Computed values

Li2TeCl6 (space group P-31m) by r2SCAN+rVV10, averaged at 300 K => mean hole mass 1.76 mₑ
BaTe4O9 (space group C2/c) by r2SCAN, averaged at 300 K, over all directions => mean hole mass 2.87 mₑ
Sc2PbTe4 (space group Pnma) by r2SCAN+rVV10, averaged at 300 K => mean hole mass 0.54 mₑ
AlYCO (space group P6_3mc) by r2SCAN, without spin-orbit coupling, averaged at 300 K, over all directions => mean hole mass 0.97 mₑ
SnCd2GeP4 (space group I-4) by r2SCAN, averaged at 300 K, over all directions => mean hole mass 0.42 mₑ
SnWO4 (space group Pnna) by r2SCAN, averaged at 300 K, over all directions => mean hole mass 2.81 mₑ
high-barium disilicate by r2SCAN, averaged at 300 K, over all directions => mean hole mass 11.15 mₑ
Bi2Sn3Te6 (space group R-3m) by r2SCAN+rVV10, averaged at 300 K => mean hole mass 0.33 mₑ
barium perchlorate (space group Fddd) by r2SCAN+rVV10, averaged at 300 K => mean hole mass 8.00 mₑ
MoYN3 (space group Pna2_1) by r2SCAN+rVV10, averaged at 300 K => mean hole mass 2.26 mₑ
indium(II) sulfide (space group Pnnm) by r2SCAN, without spin-orbit coupling, averaged at 300 K, over all directions => mean hole mass 0.62 mₑ
GaScO3 (space group C2/m) by r2SCAN, without spin-orbit coupling, averaged at 300 K, over all directions => mean hole mass 3.10 mₑ